Simulation summary

Formula  Space group  Case  Method  Density of states within about 0.4 eV of the Fermi level [states/eV per atom]
Mo2BC (molybdenum boron carbide)  Cmcm, No. 63  -  r2SCAN+rVV10  0.363
Ba2Zn4Ga3Si  P-4m2  neutral Ga vacancy (5-fold site), 30-atom cell  DFT-r2SCAN  0.420